{"compound": "NV⁻ in diamond with back Si at (+0.1, +0.1, 0)% strain, 0.65% ¹³C and 6% ²⁹Si", "method": "Our DFT code (PBE, 216 sites) and PyCCE", "¹³C isotropic hyperfine constant a at the C1 site [MHz]": 129, "nuclear memory count per defect centre": 0.278, "T_2* [µs]": 2.90, "transverse relaxation time T_2 [ms]": 1.50}
{"compound": "ClV⁺ in 3C-SiC with back Sn+Sn+Sn at (0, 0, +1)% strain, 3.32% ¹³C and 0.5% ²⁹Si", "method": "VASP (PBE) and PyCCE", "¹³C isotropic hyperfine constant a at the C1 site [MHz]": 45.3, "nuclear memory count per defect centre": 0.419, "T_2* [µs]": 1.64}
{"compound": "NV⁻ center in 3C-SiC with 1.1% ¹³C and 0.5% ²⁹Si", "method": "Our DFT code (PBE, 216 sites) and PyCCE", "¹³C isotropic hyperfine constant a at the C1 site [MHz]": 53.0, "nuclear memory count per defect centre": 0.196, "T_2* [µs]": 4.42}